Simulation summary

At the LDA level, Ga3PAs2 in P3m1 (remark: without LO-TO splitting) shows a highest zone-center phonon of 364 cm-1.
At the PBEsol level, a sheet of germanium diselenide (GeSe₂) (+3.2% biaxial strain in its plane) (remark: without LO-TO splitting) shows a highest zone-center phonon of 279 cm-1.
According to MACE-MPA-0 (machine-learned potential), Cd₄SSe₅Zn₂ in P3m1 (remark: without LO-TO splitting) has a highest zone-center phonon of 263 cm-1.
At the PBE level, Ge₂O₆SnTi in P4/mmm (remark: without LO-TO splitting) shows a highest zone-center phonon of 817 cm-1.
According to PET-OMat-S+D3(BJ) (machine-learned potential), hexagonal cadmium telluride in P6₃mc (+0.5% uniaxial strain along [1-100]) has an energy relative to the unstrained cell of 0.091 meV/atom and a uniaxial stress, positive in tension of 0.172 GPa.
At the PBEsol level, MgS₃Zr in P1 (remark: doubtful: it relaxed to a cell whose proportions differ from the given one's by over 8%) shows a formation energy of -1.4 eV/atom.
At the LDA level, Mo₈Se₃Te in P3m1 shows a density of states within about 0.4 eV of the Fermi level of 0.741 states/eV per atom.
According to PBEsol, Ga2PSb in F-43m has a volume of 24 Å³/atom.